- trigonal SmCrTeO6 in #163, calculated at 600 K: r2SCAN+U median heat-carrier MFP 14 nm, thermal-conductivity-weighted median phonon group velocity 2.7 km s⁻¹, median τph (heat carriers) 5.0 ps
- cubic intermetallic HfFeIrGa in #216, calculated at 600 K: r2SCAN median heat-carrier MFP 17 nm, thermal-conductivity-weighted median phonon group velocity 2.3 km s⁻¹, median τph (heat carriers) 6.4 ps
- KH2PO3S in Cm, at 300 K: r2SCAN median heat-carrier MFP 4.3 nm, thermal-conductivity-weighted median phonon group velocity 2.4 km s⁻¹, median τph (heat carriers) 2.1 ps
- CuBeGaSe3 in Cm, at 600 K: r2SCAN median heat-carrier MFP 65 nm, thermal-conductivity-weighted median phonon group velocity 2.5 km s⁻¹, median τph (heat carriers) 22 ps
- monoclinic Ba2Mg2As2O in #12, calculated at 300 K: r2SCAN median heat-carrier MFP 28 nm, thermal-conductivity-weighted median phonon group velocity 2.4 km s⁻¹, median τph (heat carriers) 10 ps
- orthorhombic ordered TiGe1.5Si0.5 in #20, calculated at 600 K: r2SCAN median heat-carrier MFP 40 nm, thermal-conductivity-weighted median phonon group velocity 3.4 km s⁻¹, median τph (heat carriers) 10 ps
- monoclinic Sr5CaS6 (strontium calcium sulfide) in #12, calculated at 300 K: r2SCAN+rVV10 median heat-carrier MFP 70 nm, thermal-conductivity-weighted median phonon group velocity 2.8 km s⁻¹, median τph (heat carriers) 24 ps
- cubic intermetallic MgZrRhAl in #216, calculated at 600 K: r2SCAN median heat-carrier MFP 15 nm, thermal-conductivity-weighted median phonon group velocity 2.9 km s⁻¹, median τph (heat carriers) 4.6 ps